Simulation summary

ordered W0.5Mo0.5Te2 in Cm, sheet, 1-layer slab; LDA; computed band-gap energy 1.0 eV
AlO4ScZn in R3m, neutral Zn self-interstitial, 28-site supercell, all Δμ = 0 relative to the elemental phases; PET-OMat-S (machine-learned potential); formation enthalpy 4.8 eV